Simulation summary

zincite (zinc oxide), As_i defect, charge +3
functional: r²SCAN
remark: its structure depends on the supercell's size
As-O bond length (2 nearest O atoms): 1.80 Å
As–O bond-stretching force constant (2 nearest O neighbours): 16.1 eV/Å²
As–O distance (3rd nearest O atom): 1.87 Å
As–O bond-stretching force constant k (3rd closest O atom): 10.5 eV/Å²